Simulation summary

When hafnium cobalt germanide (Hf₂Co₃Ge) [P6₃/mmc] is calculated with PBEsol, the lowest optical phonon frequency at Γ (imaginary shown as negative) is 55.30 1/cm.

We ran PBEsol on potassium sodium iodide (KNa₃I₄) [Cmmm] and found that its lowest optical phonon frequency at Γ (imaginary shown as negative) is 32.33 1/cm.

We ran PET-MAD-S 1.6 (machine-learned potential) on Ag1 As1 Na2 S4 [I4̄] and found that its lowest optical phonon frequency at Γ (imaginary shown as negative) is 36.40 1/cm.

We ran SevenNet-0 (machine-learned potential) on sodium lanthanum ruthenium hydride (NaLaRuH₆) [F4̄3m] and found that its lowest optical phonon frequency at Γ (imaginary shown as negative) is 93.02 1/cm.

When C₆H₄ClBi₃ [P1̄] is calculated with PET-MAD-S 1.6+D3(BJ) (machine-learned potential), the lowest optical phonon frequency at Γ (imaginary shown as negative) is 21.52 1/cm.

When La2PdNiSn2 [P-6m2] is calculated with PBEsol, the lowest optical phonon frequency at Γ (imaginary shown as negative) is 28.09 1/cm.

When intermetallic MnFe₃Co₃Pt [P4mm] is calculated with PBEsol (remark: not the ground state), the lowest optical phonon frequency at Γ (imaginary shown as negative) is 111.5 1/cm.

When Br1 Rh1 Se1 [P3m1] is calculated with LDA, the lowest optical phonon frequency at Γ (imaginary shown as negative) is 135.3 1/cm.

We ran PBEsol on Lu3In5 [Cmmm] and found that its lowest optical phonon frequency at Γ (imaginary shown as negative) is 35.75 1/cm.

We ran PBEsol on intermetallic ScPdGa [P6̄m2] and found that its lowest optical phonon frequency at Γ (imaginary shown as negative) is 100.7 1/cm.

When hafnium zirconium tungsten carbide (HfZrW₂C₄) [P2/m] is calculated with PET-OMAD-S (machine-learned potential), the lowest optical phonon frequency at Γ (imaginary shown as negative) is -95.11 1/cm.

We ran PET-OMat-S (machine-learned potential) on Y3Cu3SeS5 [P31m] and found that its lowest optical phonon frequency at Γ (imaginary shown as negative) is 76.17 1/cm.

When intermetallic Zr₂CrRh [Cmmm] is calculated with MACE-MPA-0 (machine-learned potential), the lowest optical phonon frequency at Γ (imaginary shown as negative) is 84.32 1/cm.

When Be2 Cd6 Se5 Te3 [P3m1] is calculated with PET-OMAD-S (machine-learned potential), the lowest optical phonon frequency at Γ (imaginary shown as negative) is 16.65 1/cm.

We ran MACE-MPA-0 (machine-learned potential) on Ag1 As1 In2 S4 [Pmn2₁] (remark: doubtful: it relaxed to a cell whose proportions differ from the given one's by over 8%) and found that its lowest optical phonon frequency at Γ (imaginary shown as negative) is -37.76 1/cm.

When F6 S1 [Im3̄m] (P = 6 GPa) is calculated with r²SCAN+D3(BJ), the lowest optical phonon frequency at Γ (imaginary shown as negative) is -96.42 1/cm.

We ran HSE06 on intermetallic Sc₂AuTl [P4/mmm] and found that its lowest optical phonon frequency at Γ (imaginary shown as negative) is 51.57 1/cm.

We ran MACE-MPA-0 (machine-learned potential) on Cd1 Ge1 In2 P4 [I4̄2m] and found that its lowest optical phonon frequency at Γ (imaginary shown as negative) is 62.18 1/cm.

We ran PET-OMAD-S (machine-learned potential) on Nb6Mo [R-3] and found that its lowest optical phonon frequency at Γ (imaginary shown as negative) is 111.3 1/cm.

When intermetallic Li₂RhGa [F4̄3m] ((001) biaxial strain, ε = +2.4%) is calculated with rev-vdW-DF2, the lowest optical phonon frequency at Γ (imaginary shown as negative) is 171.5 1/cm.

When Mo8Co [I4/mmm] is calculated with PBEsol, the lowest optical phonon frequency at Γ (imaginary shown as negative) is 123.8 1/cm.

We ran rVV10 on C4H6N2S2Pb [Pmmn] and found that its lowest optical phonon frequency at Γ (imaginary shown as negative) is 37.74 1/cm.

We ran PET-OMat-S (machine-learned potential) on rubidium scandium bismuth selenide (Rb₂Sc₂Bi₂Se) [I4/mmm] and found that its lowest optical phonon frequency at Γ (imaginary shown as negative) is 44.32 1/cm.

We ran PET-OMat-S (machine-learned potential) on Eu2CuAu3Si4 [C222] and found that its lowest optical phonon frequency at Γ (imaginary shown as negative) is 55.39 1/cm.

We ran PET-OMat-S (machine-learned potential) on Mg3Pt3Cu2 [Immm] and found that its lowest optical phonon frequency at Γ (imaginary shown as negative) is 67.80 1/cm.

When V8W [I4/mmm] is calculated with r²SCAN, the lowest optical phonon frequency at Γ (imaginary shown as negative) is 131.2 1/cm.

When barium tin sulfide (BaSn₃S₄) [Cmmm] is calculated with PET-OMat-S (machine-learned potential), the lowest optical phonon frequency at Γ (imaginary shown as negative) is -134.3 1/cm.

When C2 Ge1 Si1 [R3m] is calculated with r²SCAN+rVV10, the lowest optical phonon frequency at Γ (imaginary shown as negative) is 175.7 1/cm.

We ran PBEsol on Ge2 N8 Si3 Zr1 [Cc] and found that its lowest optical phonon frequency at Γ (imaginary shown as negative) is 105.6 1/cm, its mean high-frequency relative permittivity is 5.156 and its orientationally averaged refractive index in the long-wavelength limit is 2.271.

When intermetallic FeRuPtAu₅ [Pmm2] is calculated with PBEsol, the lowest optical phonon frequency at Γ (imaginary shown as negative) is 56.17 1/cm.

We ran SG4 on calcium zirconium nitride (Ca₂Zr₂N₅) [P4/mmm] and found that its lowest optical phonon frequency at Γ (imaginary shown as negative) is 26.29 1/cm.

We ran MACE-MPA-0 (machine-learned potential) on lanthanum bismuth oxide (LaBiO₃) [P3̄m1] and found that its lowest optical phonon frequency at Γ (imaginary shown as negative) is 28.76 1/cm.